## Ti$_2$MnNiRh$_2$Al$_2$ (P$\bar{4}$m2, tetragonal)
DFT-r2SCAN results
remark: metallic, and in good metals electrons carry most of the heat
ratio of bulk to shear moduli (K/G): 2.00
v$_l$: 6.73 km/s
shear wave velocity: 3.69 km/s
Debye velocity: 4.11 km/s
Debye temperature (Θ$_D$): 517 K
κ$_L$,min: 1.4 W/m·K

## Sc6C2NS3 (C2/m)
DFT-r2SCAN results
reflectance at a wavelength of 450 nm: 33 %
reflectance at a wavelength of 550 nm: 35 %
reflectance at a wavelength of 633 nm: 31 %
reflectance at a wavelength of 650 nm: 30 %

## YZr$_4$O$_9$ (P1, triclinic)
DFT-r2SCAN results
dE_g/dP: -10.3 meV/GPa
calculated volume deformation potential of the band gap a$_V$: 1.94 eV
calculated volume deformation potential of the minimum direct band gap: 2.97 eV
d ln M/d ln V: 0.13
bulk modulus under hydrostatic loading: 188 GPa

## Ba$_3$In$_3$Ga$_8$ (Immm, orthorhombic)
DFT-r2SCAN results
reflectance at a wavelength of 450 nm: 64 %
reflectance at a wavelength of 550 nm: 61 %
reflectance at a wavelength of 633 nm: 62 %
reflectance at a wavelength of 650 nm: 62 %